Computed values

formula	symmetry	case	functional	energy of hydrolysis to NH3 [eV per H₂O]
Hf5BN4	I4/m	anion: N	r2SCAN meta-GGA	-2.48